First-principles data

intermetallic LiLaBi$_2$ (space group #129), neutral La vacancy by r2SCANh → total magnetic moment change ΔM upon vacancy formation 0.00 μ_B